{"formula": "amorphous oxide of Ga and Zn in the atomic ratio 2:1", "case": "H on metal at an O vacancy holding one H (charge +1)", "xc": "LAK on r2SCAN geometries", "remark": "such values missed their lab check, which had only other elements; a learned potential made the glass; some sites include a lasting rearrangement of the glass", "²H nuclear quadrupole coupling constant C_Q (mean absolute value, 25 sites) [MHz]": 0.075, "unsigned quadrupolar coupling C_Q of the ²H nucleus, lowest value among 25 sites [MHz]": 0.055, "largest absolute ²H quadrupole coupling constant C_Q among 25 sites [MHz]": 0.099, "spread (1 s.d.) in the absolute value of the nuclear quadrupole coupling constant C_Q of ²H among 25 sites [MHz]": 0.009, "²H quadrupole coupling constant magnitude C_Q averaged over the 6 sites where the ²H bonds to 1 Ga [MHz]": 0.074, "²H quadrupole coupling constant magnitude C_Q averaged over the 8 sites where the ²H bonds to 2 Ga [MHz]": 0.073}